DFT results

1. bare α-quartz SiO2(0001), closed by siloxane bridges, recoil ejection of O from the surface, kick along the outward normal to the O atom, which has 2 O-Si bonds to the surface and is outermost, 1.44 nm² cell at 0 K: r2SCAN molecular dynamics (remark: not checked against measurements; from the kinematics of one elastic head-on hit from behind, so not a sputtering threshold) minimum He ion energy to give the threshold recoil 16.0 eV, minimum Ne ion energy to give the threshold recoil 10.4 eV, minimum Ar ion energy to give the threshold recoil 12.5 eV, minimum Kr ion energy to give the threshold recoil 19.0 eV, minimum Xe ion energy to give the threshold recoil 26.4 eV, minimum electron energy to give the threshold recoil 69.8 keV
2. 4H-silicon carbide, Mg-H pair (Mg_Si–H_i), 4H polytype, charge +1, spin 1, on the quasi-cubic site of Si, about Cs symmetry, nucleus: Mg with 4 C at 2.10 to 2.16 Å, part of the defect, 2.13 Å from the atom with the most spin: PBEsol on HSE06 geometries (remark: the isotropic part lacks core polarization) isotropic ²⁵Mg hyperfine coupling a 3.33 MHz, axial ²⁵Mg hyperfine coupling b (A∥ = a + 2b) 1.09 MHz